Calculated properties

Compound; Symmetry; Functional; Result
Na₂ZnCl₂F₂; C2/m; r2SCAN; "magnitude of C_Q(Zn) 24.3 MHz; highest Zn NQR frequency 7.28 MHz; Cl-site V_zz -6.21 ×10²¹ V/m²; quadrupole asymmetry parameter for chlorine 0.17; magnitude of C_Q(Cl) 12.3 MHz; highest Cl NQR frequency 6.16 MHz"
YNiAl; Pbcm; r2SCAN; "perceptual lightness L* 78; CIE a* 1; b* 7; CIE 1976 a,b chroma 7"
LaMg₄Ag; P-62m; r2SCAN; "avg. Bader vol. (La) 28.5 Å³; avg. Bader vol. (Mg) 18.3 Å³; avg. Bader vol. (Ag) 45.1 Å³"
Y₂ScAl₃; P4/mmm; r2SCAN; "ε_1 at 633 nm 0.10; imaginary relative permittivity (2nk) at 633 nm 30"
Nb₄AlGeC₂; P-6m2; r2SCAN; "average Bader charge of Nb 1.22 e; average Bader charge of Al -0.29 e; average Bader charge of Ge -0.89 e; average Bader charge of C -1.85 e"
Li₂ScPaSe₄; P2/m; r2SCAN; ΔH_f -1.65 eV per atom
Ca₄MgTa₃N₈; R-3m; r2SCAN; "d_NN(Ta–N) 2.13 angstrom; d_NN(Mg–N) 2.24 angstrom; d_NN(Ca–N) 2.38 angstrom"
Ba4Pt3O9; P1; r2SCAN+SOC; "VB spin splitting 20 meV; valence-band spin-splitting coefficient α 0.17 eV Å; spin-splitting energy ΔE (CB) 0.00 meV"
ordered Sr₀.₇₅Ca₀.₂₅TiO₃; C2; r2SCAN; "average Bader charge of Sr 1.62 e; average Bader charge of Ca 1.63 e; average Bader charge of Ti 2.33 e; average Bader charge of O -1.32 e"
SrMg₂Au₂Ga₂; R-3m; r2SCAN; "spectral reflectance R(λ) at 450 nm 43 %; spectral reflectance R(λ) at 550 nm 44 %; spectral reflectance R(λ) at 633 nm 56 %; spectral reflectance R(λ) at 650 nm 58 %"
Rh₅AgGa₄; P4/mmm; r2SCAN; "Fermi-level DOS projected onto Rh 4d orbitals (per eV per Rh atom) 0.41; Fermi-level DOS projected onto Ag 4d orbitals (per eV per Ag atom) 0.099; Fermi-level DOS projected onto Ga 4s orbitals (per eV per Ga atom) 0.012; Fermi-level DOS projected onto Ga 4p orbitals (per eV per Ga atom) 0.084"
SrCaAgSn; F-43m; r2SCAN; computed band gap with SOC 0.00 eV
YMnNiP₂; I-4m2; r2SCAN; "shear modulus μ 64.2 GPa; E-modulus 161 GPa; Poisson coefficient 0.25; volumetric mass density 5.92 g/cm3; bulk modulus B 104 GPa; elastic anisotropy (universal index) 0.43"
ordered Rb₁.₅K₁.₅Bi; P3m1; HSE06; "computed smallest direct band-gap energy E_g,dir 0.40 eV; computed band gap with SOC 0.00 eV"
FePTe; P21/c; r2SCAN shifted to the HSE06 gap; "n_∞ 4.06; optical dielectric constant 16.5; n at 589 nm 5.23; long-wavelength Δn 0.193; birefringence at 589 nm 0.516; threshold energy for direct absorption of 1 per micrometer 1.94 eV"
C14H15NO; Pc; r2SCAN+rVV10; "avg. Bader vol. (C) 10.1 Å³; avg. Bader vol. (H) 6.0 Å³; avg. Bader vol. (O) 16.8 Å³; avg. Bader vol. (N) 15.4 Å³"